Simulation summary

A W(Al) center in wurtzite AlN in P63mc, No. 186 (charge 0, spin 3/2, about Cs symmetry, nucleus: Al with 4 N at 1.86 to 1.90 Å, 3.31 Å from the atom with the most spin, mean of 2 alike) was studied in r2SCAN on HSE06 geometries (remark: the ground state is unsure), where its quadrupole coupling constant C_Q(²⁷Al) equals 2.28 MHz and its atomic spin population (Voronoi partitioning) equals 0.013 electrons.